Q: What does r2SCAN meta-GGA give for HfNb$_{5}$Pd$_{2}$ in Immm (remark: doubtful: the cell and its end members may not have kept one structure)?
A: The ΔH$_{mix}$ relative to Nb$_{3}$Pd (Cmmm) and Hf$_{3}$Pd (Cmmm) is 82.21 meV/atom.